Relaxed structures from a DFT study of Zr at the coincidence interface of Mo(110) with Ta-terminated WC-type TaN(0001)

They can include metastable forms and reference structures, such as a clean host or a free molecule. Learned potentials proposed many of the starting structures, and made any amorphous part.

A periodic cell (Mo89N42Ta56Zr), relaxed in r2SCAN with the first 43 atoms held:
188
Lattice="0 7.7175 0 -13.6428 0 0 -0.8689 -1.413 24.5561" pbc="T T T"
Mo -1.758 2.197 0.004
N -2.921 0.584 20.647
N -0.978 2.755 20.648
N -3.889 3.339 20.65
N -1.952 5.534 20.647
N -7.773 -1.166 20.66
N -10.701 -0.664 20.681
N -13.643 -0.034 20.654
N -5.828 1.098 20.654
N -8.746 1.564 20.668
N -11.68 2.104 20.679
N -6.8 3.826 20.656
N -9.723 4.302 20.677
N -12.662 4.89 20.669
N -4.857 6.083 20.653
Ta -3.247 -0.994 22.13
Ta -6.16 -0.54 22.134
Ta -9.056 -0.163 22.14
Ta -11.999 0.39 22.127
Ta -1.297 1.133 22.113
Ta -4.219 1.757 22.135
Ta -7.124 2.152 22.134
Ta -10.029 2.562 22.143
Ta -12.984 3.204 22.12
Ta -2.275 3.939 22.121
Ta -5.192 4.478 22.135
Ta -8.088 4.849 22.136
Ta -11.01 5.319 22.138
Ta -13.963 6.031 22.116
Mo -5.319 0.777 24.472
Mo -13.533 0.854 24.507
Mo -8.064 0.914 24.455
Mo -10.793 0.975 24.521
Mo -3.522 3.332 24.538
Mo -14.448 3.413 24.513
Mo -6.231 3.389 24.458
Mo -11.696 3.512 24.545
Mo -8.98 3.528 24.464
Mo -4.416 5.9 24.501
Mo -12.614 6.034 24.532
Mo -7.147 6.01 24.453
Mo -1.721 5.962 24.546
Mo -9.89 6.125 24.488
Mo -8.102 1.017 2.141
Mo -5.388 0.989 2.132
Mo -6.292 3.572 2.129
Mo -4.481 6.126 2.147
Mo -7.198 6.155 2.131
Mo -13.563 0.992 2.21
Mo -10.835 1.02 2.18
Mo -2.659 0.971 2.175
Mo -3.573 3.547 2.162
Mo -11.748 3.587 2.196
Mo -9.009 3.594 2.156
Mo -0.828 3.552 2.199
Mo -12.657 6.149 2.212
Mo -1.741 6.117 2.183
Mo -9.919 6.167 2.164
Mo -12.65 2.292 4.401
Mo -9.917 2.298 4.394
Mo -7.206 2.295 4.376
Mo -4.485 2.281 4.377
Mo -1.754 2.286 4.398
Mo -13.569 4.863 4.403
Mo -10.827 4.868 4.401
Mo -8.109 4.871 4.381
Mo -5.397 4.86 4.371
Mo -2.667 4.855 4.389
Mo -11.734 7.438 4.397
Mo -9.013 7.444 4.389
Mo -6.302 7.437 4.374
Mo -3.578 7.425 4.377
Mo -0.842 7.436 4.405
Mo -13.555 1.004 6.609
Mo -10.83 1.017 6.631
Mo -8.11 1.01 6.635
Mo -5.397 1.004 6.622
Mo -2.669 1.013 6.614
Mo -11.733 3.582 6.621
Mo -9.016 3.587 6.638
Mo -6.303 3.578 6.628
Mo -3.587 3.586 6.603
Mo -0.837 3.582 6.604
Mo -12.651 6.153 6.624
Mo -9.922 6.16 6.639
Mo -7.208 6.155 6.633
Mo -4.491 6.151 6.61
Mo -1.762 6.158 6.606
Mo -3.584 -0.298 8.824
Mo -0.842 -0.267 8.799
Mo -12.651 2.324 8.828
Mo -4.493 2.273 8.834
Mo -1.765 2.271 8.77
Mo -13.558 4.917 8.781
Mo -5.404 4.858 8.842
Mo -2.669 4.859 8.805
Mo -9.013 -0.257 8.887
Mo -6.304 -0.291 8.867
Mo -11.731 -0.246 8.851
Mo -9.912 2.31 8.867
Mo -7.208 2.295 8.884
Mo -10.821 4.902 8.86
Mo -8.11 4.873 8.89
Mo -2.692 0.975 11.03
Mo -3.646 3.523 11.024
Mo -12.636 6.248 11.038
Mo -5.387 0.908 11.083
Mo -13.541 0.968 11.056
Mo -8.099 1.022 11.129
Mo -10.834 1.128 11.092
Mo -6.278 3.507 11.113
Mo -9.027 3.642 11.13
Zr -0.833 3.599 11.079
Mo -11.686 3.682 11.056
Mo -7.192 6.117 11.124
Mo -4.49 6.064 11.051
Mo -1.793 6.232 11.071
Mo -9.921 6.26 11.118
Ta -6.162 -0.499 13.461
Ta -9.052 -0.128 13.46
Ta -11.976 0.357 13.462
Ta -1.289 1.086 13.478
Ta -4.222 1.746 13.463
Ta -7.13 2.196 13.462
Ta -10.014 2.577 13.458
Ta -12.953 3.128 13.497
Ta -2.307 3.874 13.505
Ta -5.203 4.505 13.464
Ta -8.092 4.89 13.46
Ta -10.995 5.316 13.45
Ta -13.95 5.963 13.468
Ta -3.245 6.692 13.475
N -10.69 -0.669 14.919
N -13.632 -0.07 14.923
N -2.925 0.567 14.948
N -5.829 1.107 14.945
N -8.74 1.576 14.94
N -11.662 2.086 14.923
N -6.799 3.838 14.944
N -9.716 4.309 14.926
N -12.65 4.861 14.919
N -1.948 5.513 14.943
N -4.861 6.084 14.946
N -7.77 6.566 14.941
N -0.972 2.715 14.958
N -3.897 3.332 14.953
Ta -6.16 -0.57 16.358
Ta -9.08 -0.069 16.356
Ta -12.003 0.47 16.352
Ta -1.288 1.068 16.358
Ta -4.214 1.649 16.36
Ta -7.132 2.17 16.358
Ta -10.053 2.676 16.355
Ta -12.979 3.24 16.358
Ta -2.263 3.841 16.363
Ta -5.188 4.402 16.36
Ta -8.107 4.909 16.356
Ta -11.029 5.428 16.35
Ta -13.955 6.012 16.352
Ta -3.239 6.608 16.358
N -10.705 -0.628 17.798
N -13.629 -0.047 17.794
N -2.913 0.543 17.798
N -5.833 1.081 17.801
N -8.755 1.59 17.802
N -11.678 2.133 17.799
N -0.962 2.726 17.799
N -3.887 3.301 17.8
N -6.807 3.824 17.801
N -9.73 4.337 17.8
N -12.654 4.901 17.796
N -1.937 5.496 17.797
N -4.86 6.054 17.799
N -7.781 6.565 17.801
Ta -3.24 -1.103 19.239
Ta -6.161 -0.574 19.242
Ta -9.083 -0.072 19.245
Ta -12.007 0.48 19.242
Ta -1.29 1.082 19.236
Ta -4.214 1.652 19.24
Ta -7.134 2.165 19.243
Ta -10.058 2.676 19.247
Ta -12.981 3.252 19.241
Ta -2.266 3.851 19.238
Ta -5.188 4.401 19.241
Ta -8.109 4.903 19.244
Ta -11.033 5.432 19.245
Ta -13.957 6.026 19.237

A periodic cell (Mo89N42Ta56Zr), relaxed in r2SCAN with the first 43 atoms held:
188
Lattice="0 7.7175 0 -13.6428 0 0 -0.8689 -1.413 24.5561" pbc="T T T"
Mo -1.758 2.197 0.004
N -2.921 0.584 20.647
N -0.978 2.755 20.648
N -3.889 3.339 20.65
N -1.952 5.534 20.647
N -7.773 -1.166 20.66
N -10.701 -0.664 20.681
N -13.643 -0.034 20.654
N -5.828 1.098 20.654
N -8.746 1.564 20.668
N -11.68 2.104 20.679
N -6.8 3.826 20.656
N -9.723 4.302 20.677
N -12.662 4.89 20.669
N -4.857 6.083 20.653
Ta -3.247 -0.994 22.13
Ta -6.16 -0.54 22.134
Ta -9.056 -0.163 22.14
Ta -11.999 0.39 22.127
Ta -1.297 1.133 22.113
Ta -4.219 1.757 22.135
Ta -7.124 2.152 22.134
Ta -10.029 2.562 22.143
Ta -12.984 3.204 22.12
Ta -2.275 3.939 22.121
Ta -5.192 4.478 22.135
Ta -8.088 4.849 22.136
Ta -11.01 5.319 22.138
Ta -13.963 6.031 22.116
Mo -5.319 0.777 24.472
Mo -13.533 0.854 24.507
Mo -8.064 0.914 24.455
Mo -10.793 0.975 24.521
Mo -3.522 3.332 24.538
Mo -14.448 3.413 24.513
Mo -6.231 3.389 24.458
Mo -11.696 3.512 24.545
Mo -8.98 3.528 24.464
Mo -4.416 5.9 24.501
Mo -12.614 6.034 24.532
Mo -7.147 6.01 24.453
Mo -1.721 5.962 24.546
Mo -9.89 6.125 24.488
Mo -8.098 1.006 2.139
Mo -5.384 0.977 2.133
Mo -6.288 3.56 2.127
Mo -7.194 6.144 2.133
Mo -4.477 6.115 2.148
Mo -13.559 0.978 2.21
Mo -10.832 1.009 2.18
Mo -2.657 0.961 2.175
Mo -3.572 3.536 2.161
Mo -0.825 3.54 2.199
Mo -11.746 3.576 2.194
Mo -9.006 3.582 2.155
Mo -12.655 6.137 2.212
Mo -1.74 6.106 2.184
Mo -9.917 6.157 2.164
Mo -12.646 2.269 4.405
Mo -9.91 2.277 4.389
Mo -7.197 2.273 4.376
Mo -4.48 2.262 4.376
Mo -1.752 2.264 4.393
Mo -13.563 4.842 4.403
Mo -10.819 4.845 4.398
Mo -8.099 4.849 4.379
Mo -5.388 4.839 4.375
Mo -2.658 4.831 4.392
Mo -11.731 7.415 4.401
Mo -9.008 7.423 4.391
Mo -6.292 7.416 4.374
Mo -3.572 7.403 4.38
Mo -0.838 7.414 4.402
Mo -13.564 0.982 6.608
Mo -10.822 0.981 6.635
Mo -8.098 0.977 6.634
Mo -5.385 0.971 6.625
Mo -2.663 0.978 6.609
Mo -6.287 3.542 6.629
Mo -3.572 3.547 6.614
Mo -11.725 3.551 6.616
Mo -9.006 3.553 6.633
Mo -0.828 3.554 6.619
Mo -12.642 6.125 6.61
Mo -9.905 6.125 6.626
Mo -7.194 6.121 6.633
Mo -4.479 6.116 6.618
Mo -1.754 6.128 6.607
Mo -11.719 -0.258 8.802
Mo -3.565 -0.335 8.831
Mo -0.835 -0.311 8.802
Mo -4.476 2.232 8.846
Mo -1.75 2.244 8.803
Mo -12.654 2.278 8.826
Mo -13.578 4.822 8.78
Mo -2.653 4.808 8.822
Mo -8.993 -0.294 8.874
Mo -6.287 -0.329 8.873
Mo -9.89 2.277 8.861
Mo -7.188 2.257 8.883
Mo -8.084 4.828 8.873
Mo -5.385 4.814 8.859
Mo -10.811 4.852 8.853
Mo -2.672 0.917 11.031
Mo -3.58 3.447 11.026
Mo -11.691 3.561 11.033
Mo -5.362 0.866 11.097
Mo -8.08 0.995 11.128
Mo -13.578 1.05 11.062
Mo -10.816 1.088 11.069
Mo -6.261 3.475 11.118
Mo -0.845 3.52 11.07
Mo -8.995 3.602 11.121
Mo -4.465 6.009 11.061
Zr -12.627 6.142 11.077
Mo -7.185 6.088 11.127
Mo -1.817 6.093 11.075
Mo -9.859 6.192 11.093
Ta -6.17 -0.505 13.459
Ta -9.061 -0.128 13.453
Ta -11.991 0.407 13.468
Ta -1.297 1.107 13.476
Ta -4.226 1.773 13.461
Ta -7.129 2.189 13.462
Ta -10.026 2.584 13.455
Ta -12.995 3.224 13.469
Ta -2.287 3.914 13.477
Ta -5.201 4.505 13.46
Ta -8.088 4.878 13.462
Ta -10.999 5.317 13.469
Ta -14.021 6.001 13.519
Ta -3.271 6.726 13.472
N -10.705 -0.654 14.915
N -13.645 -0.038 14.939
N -2.93 0.586 14.946
N -5.833 1.112 14.943
N -8.747 1.579 14.933
N -11.684 2.11 14.91
N -0.982 2.746 14.941
N -3.898 3.344 14.949
N -6.802 3.84 14.944
N -9.72 4.317 14.927
N -12.661 4.881 14.94
N -4.866 6.092 14.946
N -7.776 6.568 14.936
N -1.962 5.531 14.956
Ta -6.166 -0.564 16.356
Ta -9.087 -0.063 16.352
Ta -12.012 0.486 16.352
Ta -1.295 1.086 16.357
Ta -4.22 1.659 16.358
Ta -7.138 2.175 16.357
Ta -10.061 2.684 16.351
Ta -12.986 3.254 16.355
Ta -2.271 3.854 16.361
Ta -5.192 4.409 16.358
Ta -8.111 4.914 16.356
Ta -11.036 5.44 16.354
Ta -13.96 6.029 16.365
Ta -3.247 6.62 16.362
N -10.709 -0.619 17.798
N -13.634 -0.035 17.798
N -2.917 0.552 17.798
N -5.837 1.086 17.799
N -8.76 1.594 17.798
N -11.683 2.143 17.797
N -0.967 2.736 17.797
N -3.892 3.308 17.799
N -6.811 3.828 17.8
N -9.734 4.343 17.799
N -12.658 4.91 17.8
N -1.943 5.505 17.8
N -4.865 6.059 17.8
N -7.785 6.569 17.799
Ta -3.243 -1.099 19.239
Ta -6.163 -0.571 19.241
Ta -9.085 -0.069 19.244
Ta -12.009 0.484 19.242
Ta -1.293 1.087 19.236
Ta -4.217 1.656 19.24
Ta -7.137 2.167 19.242
Ta -10.06 2.679 19.246
Ta -12.984 3.256 19.241
Ta -2.268 3.856 19.238
Ta -5.19 4.404 19.241
Ta -8.111 4.906 19.243
Ta -11.035 5.436 19.246
Ta -13.96 6.031 19.24

A periodic cell (Mo89N42Ta56Zr), relaxed in r2SCAN with the first 43 atoms held:
188
Lattice="0 7.7175 0 -13.6428 0 0 -0.8689 -1.413 24.5561" pbc="T T T"
Mo -1.758 2.197 0.004
N -2.921 0.584 20.647
N -0.978 2.755 20.648
N -3.889 3.339 20.65
N -1.952 5.534 20.647
N -7.773 -1.166 20.66
N -10.701 -0.664 20.681
N -13.643 -0.034 20.654
N -5.828 1.098 20.654
N -8.746 1.564 20.668
N -11.68 2.104 20.679
N -6.8 3.826 20.656
N -9.723 4.302 20.677
N -12.662 4.89 20.669
N -4.857 6.083 20.653
Ta -3.247 -0.994 22.13
Ta -6.16 -0.54 22.134
Ta -9.056 -0.163 22.14
Ta -11.999 0.39 22.127
Ta -1.297 1.133 22.113
Ta -4.219 1.757 22.135
Ta -7.124 2.152 22.134
Ta -10.029 2.562 22.143
Ta -12.984 3.204 22.12
Ta -2.275 3.939 22.121
Ta -5.192 4.478 22.135
Ta -8.088 4.849 22.136
Ta -11.01 5.319 22.138
Ta -13.963 6.031 22.116
Mo -5.319 0.777 24.472
Mo -13.533 0.854 24.507
Mo -8.064 0.914 24.455
Mo -10.793 0.975 24.521
Mo -3.522 3.332 24.538
Mo -14.448 3.413 24.513
Mo -6.231 3.389 24.458
Mo -11.696 3.512 24.545
Mo -8.98 3.528 24.464
Mo -4.416 5.9 24.501
Mo -12.614 6.034 24.532
Mo -7.147 6.01 24.453
Mo -1.721 5.962 24.546
Mo -9.89 6.125 24.488
Mo -8.101 1.011 2.143
Mo -5.384 0.983 2.132
Mo -6.293 3.567 2.131
Mo -7.194 6.15 2.13
Mo -4.481 6.119 2.147
Mo -13.562 0.984 2.214
Mo -10.835 1.015 2.181
Mo -2.661 0.965 2.174
Mo -3.573 3.541 2.163
Mo -0.831 3.545 2.197
Mo -11.749 3.581 2.196
Mo -9.009 3.587 2.157
Mo -12.659 6.142 2.209
Mo -1.743 6.112 2.184
Mo -9.919 6.161 2.172
Mo -12.659 2.284 4.397
Mo -9.919 2.286 4.391
Mo -7.198 2.278 4.374
Mo -4.485 2.27 4.378
Mo -1.755 2.276 4.398
Mo -5.391 4.846 4.38
Mo -2.667 4.843 4.389
Mo -13.572 4.857 4.399
Mo -10.832 4.86 4.397
Mo -8.108 4.855 4.393
Mo -11.736 7.429 4.409
Mo -9.007 7.429 4.387
Mo -6.298 7.421 4.375
Mo -3.573 7.412 4.382
Mo -0.844 7.425 4.404
Mo -13.569 0.988 6.616
Mo -10.847 0.978 6.598
Mo -8.099 0.99 6.631
Mo -5.384 0.98 6.621
Mo -2.67 0.993 6.616
Mo -11.752 3.578 6.618
Mo -8.999 3.596 6.601
Mo -6.293 3.565 6.634
Mo -3.577 3.557 6.617
Mo -0.846 3.57 6.609
Mo -12.663 6.135 6.616
Mo -9.924 6.147 6.638
Mo -7.192 6.141 6.636
Mo -4.483 6.132 6.621
Mo -1.756 6.134 6.617
Mo -3.565 -0.315 8.84
Mo -0.849 -0.302 8.809
Mo -12.72 2.305 8.842
Mo -4.489 2.253 8.85
Mo -1.739 2.268 8.813
Mo -2.658 4.826 8.829
Mo -13.586 4.867 8.828
Mo -11.756 -0.285 8.861
Mo -8.988 -0.318 8.899
Mo -6.285 -0.311 8.882
Zr -9.926 2.302 8.892
Mo -7.146 2.269 8.892
Mo -5.383 4.84 8.861
Mo -10.858 4.92 8.874
Mo -8.102 4.876 8.902
Mo -2.674 0.94 11.03
Mo -3.576 3.474 11.028
Mo -5.355 0.883 11.108
Mo -13.581 1.013 11.067
Mo -8.088 1.006 11.149
Mo -10.876 1.108 11.145
Mo -6.266 3.493 11.127
Mo -0.856 3.559 11.095
Mo -11.752 3.68 11.076
Mo -4.467 6.03 11.063
Mo -7.17 6.107 11.142
Mo -1.762 6.109 11.069
Mo -12.667 6.205 11.054
Mo -9.937 6.247 11.132
Mo -9.01 3.656 11.174
Ta -6.163 -0.5 13.465
Ta -9.054 -0.13 13.465
Ta -11.983 0.356 13.461
Ta -1.298 1.09 13.477
Ta -4.22 1.769 13.463
Ta -7.127 2.194 13.469
Ta -10.028 2.586 13.463
Ta -12.977 3.157 13.473
Ta -2.274 3.907 13.48
Ta -5.192 4.506 13.46
Ta -8.091 4.886 13.463
Ta -11.005 5.316 13.457
Ta -13.965 5.98 13.477
Ta -3.25 6.711 13.47
N -10.694 -0.663 14.922
N -13.638 -0.06 14.93
N -2.925 0.579 14.947
N -5.827 1.112 14.946
N -8.743 1.579 14.938
N -11.675 2.093 14.916
N -0.975 2.735 14.943
N -3.892 3.341 14.949
N -6.798 3.842 14.945
N -9.72 4.312 14.93
N -12.655 4.867 14.918
N -1.952 5.522 14.947
N -4.859 6.09 14.946
N -7.77 6.569 14.945
Ta -6.161 -0.566 16.359
Ta -9.082 -0.066 16.357
Ta -12.008 0.476 16.352
Ta -1.29 1.078 16.356
Ta -4.214 1.656 16.358
Ta -7.134 2.174 16.359
Ta -10.057 2.679 16.355
Ta -12.982 3.245 16.353
Ta -2.266 3.85 16.359
Ta -5.188 4.407 16.358
Ta -8.108 4.912 16.358
Ta -11.032 5.432 16.352
Ta -13.957 6.02 16.354
Ta -3.241 6.615 16.358
N -10.707 -0.624 17.799
N -13.632 -0.042 17.795
N -2.914 0.548 17.797
N -5.834 1.085 17.8
N -8.757 1.592 17.802
N -11.681 2.137 17.797
N -0.963 2.73 17.797
N -3.888 3.306 17.799
N -6.807 3.827 17.801
N -9.732 4.34 17.8
N -12.656 4.904 17.796
N -1.939 5.501 17.797
N -4.861 6.057 17.8
N -7.782 6.567 17.802
Ta -3.241 -1.101 19.238
Ta -6.161 -0.572 19.242
Ta -9.084 -0.071 19.246
Ta -12.008 0.482 19.242
Ta -1.291 1.084 19.235
Ta -4.215 1.655 19.24
Ta -7.135 2.167 19.243
Ta -10.059 2.677 19.247
Ta -12.982 3.254 19.24
Ta -2.266 3.854 19.237
Ta -5.188 4.403 19.241
Ta -8.109 4.905 19.244
Ta -11.034 5.434 19.245
Ta -13.958 6.028 19.238

A periodic cell (Mo89N42Ta56Zr), relaxed in r2SCAN with the first 43 atoms held:
188
Lattice="0 7.7175 0 -13.6428 0 0 -0.8689 -1.413 24.5561" pbc="T T T"
Mo -1.758 2.197 0.004
N -2.921 0.584 20.647
N -0.978 2.755 20.648
N -3.889 3.339 20.65
N -1.952 5.534 20.647
N -7.773 -1.166 20.66
N -10.701 -0.664 20.681
N -13.643 -0.034 20.654
N -5.828 1.098 20.654
N -8.746 1.564 20.668
N -11.68 2.104 20.679
N -6.8 3.826 20.656
N -9.723 4.302 20.677
N -12.662 4.89 20.669
N -4.857 6.083 20.653
Ta -3.247 -0.994 22.13
Ta -6.16 -0.54 22.134
Ta -9.056 -0.163 22.14
Ta -11.999 0.39 22.127
Ta -1.297 1.133 22.113
Ta -4.219 1.757 22.135
Ta -7.124 2.152 22.134
Ta -10.029 2.562 22.143
Ta -12.984 3.204 22.12
Ta -2.275 3.939 22.121
Ta -5.192 4.478 22.135
Ta -8.088 4.849 22.136
Ta -11.01 5.319 22.138
Ta -13.963 6.031 22.116
Mo -5.319 0.777 24.472
Mo -13.533 0.854 24.507
Mo -8.064 0.914 24.455
Mo -10.793 0.975 24.521
Mo -3.522 3.332 24.538
Mo -14.448 3.413 24.513
Mo -6.231 3.389 24.458
Mo -11.696 3.512 24.545
Mo -8.98 3.528 24.464
Mo -4.416 5.9 24.501
Mo -12.614 6.034 24.532
Mo -7.147 6.01 24.453
Mo -1.721 5.962 24.546
Mo -9.89 6.125 24.488
Mo -8.098 1.003 2.142
Mo -5.381 0.974 2.132
Mo -6.288 3.557 2.129
Mo -7.191 6.142 2.129
Mo -4.478 6.11 2.146
Mo -13.559 0.976 2.212
Mo -10.831 1.007 2.176
Mo -2.658 0.957 2.173
Mo -3.568 3.533 2.164
Mo -0.826 3.537 2.197
Mo -11.745 3.572 2.197
Mo -9.004 3.58 2.152
Mo -12.653 6.133 2.209
Mo -1.739 6.104 2.185
Mo -9.916 6.152 2.166
Mo -12.644 2.263 4.401
Mo -9.91 2.27 4.393
Mo -7.192 2.267 4.373
Mo -4.478 2.256 4.377
Mo -1.746 2.257 4.4
Mo -13.564 4.836 4.401
Mo -10.819 4.839 4.397
Mo -8.1 4.842 4.385
Mo -5.384 4.834 4.375
Mo -2.661 4.825 4.387
Mo -11.729 7.408 4.404
Mo -9.002 7.417 4.383
Mo -6.291 7.409 4.374
Mo -3.568 7.398 4.381
Mo -0.838 7.407 4.397
Mo -13.551 0.973 6.619
Mo -10.813 0.972 6.619
Mo -8.097 0.967 6.632
Mo -5.377 0.958 6.623
Mo -2.66 0.968 6.612
Mo -11.728 3.547 6.615
Mo -8.994 3.542 6.624
Mo -6.286 3.534 6.63
Mo -3.567 3.536 6.615
Mo -0.836 3.546 6.607
Mo -12.648 6.119 6.608
Mo -9.91 6.116 6.637
Mo -7.188 6.11 6.632
Mo -4.475 6.105 6.618
Mo -1.748 6.115 6.611
Mo -3.559 -0.355 8.839
Mo -11.735 -0.303 8.838
Mo -0.84 -0.333 8.796
Mo -12.663 2.247 8.789
Mo -4.472 2.224 8.848
Mo -1.737 2.229 8.812
Mo -13.567 4.833 8.808
Mo -2.647 4.799 8.823
Mo -10.801 4.876 8.808
Mo -8.978 -0.311 8.865
Mo -6.279 -0.337 8.873
Mo -7.174 2.236 8.87
Mo -9.895 2.261 8.863
Mo -8.085 4.83 8.88
Mo -5.378 4.798 8.86
Mo -2.672 0.879 11.02
Mo -10.777 0.999 11.047
Mo -3.562 3.432 11.033
Mo -12.652 6.208 11.038
Mo -13.564 0.943 11.062
Mo -5.35 0.86 11.101
Mo -8.077 0.977 11.125
Mo -6.267 3.462 11.119
Mo -0.897 3.507 11.098
Zr -11.717 3.588 11.072
Mo -8.947 3.58 11.107
Mo -4.459 5.986 11.067
Mo -7.163 6.085 11.126
Mo -1.753 6.07 11.059
Mo -9.911 6.212 11.096
Ta -6.168 -0.506 13.461
Ta -9.058 -0.131 13.457
Ta -12.015 0.433 13.462
Ta -1.316 1.118 13.477
Ta -4.232 1.776 13.46
Ta -7.129 2.184 13.462
Ta -10.029 2.588 13.461
Ta -13.048 3.205 13.523
Ta -2.301 3.942 13.482
Ta -5.204 4.506 13.457
Ta -8.099 4.886 13.456
Ta -11.013 5.373 13.473
Ta -13.962 6.01 13.473
Ta -3.258 6.732 13.466
N -10.71 -0.644 14.914
N -13.649 -0.034 14.93
N -2.932 0.592 14.948
N -5.833 1.114 14.943
N -8.751 1.585 14.931
N -11.686 2.114 14.93
N -3.9 3.349 14.949
N -6.806 3.844 14.939
N -9.731 4.321 14.921
N -12.67 4.9 14.938
N -1.96 5.541 14.946
N -4.866 6.097 14.943
N -7.778 6.571 14.937
N -0.991 2.758 14.957
Ta -6.168 -0.561 16.356
Ta -9.089 -0.058 16.353
Ta -12.014 0.491 16.354
Ta -1.299 1.09 16.36
Ta -4.221 1.664 16.358
Ta -7.14 2.178 16.355
Ta -10.064 2.69 16.354
Ta -12.987 3.261 16.367
Ta -2.275 3.862 16.363
Ta -5.196 4.413 16.356
Ta -8.115 4.917 16.353
Ta -11.039 5.446 16.355
Ta -13.965 6.036 16.356
Ta -3.248 6.625 16.358
N -10.711 -0.615 17.799
N -13.637 -0.032 17.797
N -2.919 0.554 17.798
N -5.839 1.089 17.799
N -8.761 1.598 17.799
N -11.685 2.146 17.801
N -0.97 2.739 17.801
N -3.894 3.311 17.799
N -6.813 3.831 17.798
N -9.736 4.347 17.799
N -12.661 4.916 17.801
N -1.944 5.51 17.798
N -4.866 6.062 17.798
N -7.787 6.571 17.798
Ta -3.244 -1.097 19.239
Ta -6.164 -0.57 19.241
Ta -9.086 -0.068 19.244
Ta -12.01 0.486 19.243
Ta -1.294 1.089 19.237
Ta -4.218 1.658 19.24
Ta -7.137 2.169 19.241
Ta -10.06 2.681 19.247
Ta -12.985 3.258 19.244
Ta -2.27 3.858 19.238
Ta -5.191 4.406 19.24
Ta -8.112 4.907 19.242
Ta -11.036 5.438 19.246
Ta -13.961 6.033 19.239
